DFT results

Formula & System & Theory & Remark & Result \\
\hline
InAs (F-43m) with Te on 1.56% of the As sites (2.8×10²⁰ cm⁻³) & periodic array of neutral dopants, at the undoped r2SCAN+rVV10 lattice, no spin-orbit coupling & TASK on r2SCAN geometries & not checked against measurements; the sampled k-points may miss some valleys & EF − EC (undoped host with the same number of electrons in jellium) 1.133 eV \\
surface reaction Al(CH3)2Cl2* + Ti(CH3)Cl2* ⟶ Ti(CH3)2Cl2* + Al(CH3)Cl2* on the Al-terminated Al3Ti(110) slab & - & harmonic transition-state theory on optB88-vdW//rev-vdW-DF2 & the same calculation in rev-vdW-DF2 missed its lab check on barriers; close to its periodic image, so may depend on the cell's size; only an estimate, as no saddle converged & log10 of the site-normalized forward rate constant in s⁻¹ at unit coverages, 200 °C 3.4; log10 of the site-normalized forward rate constant in s⁻¹ at unit coverages, 300 °C 4.8; log10 of the site-normalized forward rate constant in s⁻¹ at unit coverages, 400 °C 5.7; log10 of the reverse rate constant in s⁻¹ at 300 °C, per site at unit coverages 1.7 \\
reactant complex (RC) for the ligand-exchange reaction MoO2Br2 + AlI3 → MoO2BrI + AlBrI2 in the gas phase & calculated as a singlet & r2SCAN-D4//ωB97X-D3(BJ) & not checked against measurements & enthalpy relative to the separated reactants at 298 K -75.0 kJ mol⁻¹ \\
wurtzite Al0.67Sc0.33N with O on 6.25% of the anion sites and compensating vacancies on 2.08% of the cation sites & stress-free, one quasi-random Al31Sc16N45O3 cell, single domain & r2SCAN meta-GGA & the same calculation in r2SCAN+rVV10 missed its lab check & d33 piezoelectric coefficient 18.6 pm/V; d31 piezoelectric coefficient -6.6 pm/V; d15 piezoelectric coefficient -2.4 pm/V; effective thin-film piezoelectric constant d33,f, clamped in plane, along c 10.92 pm/V \\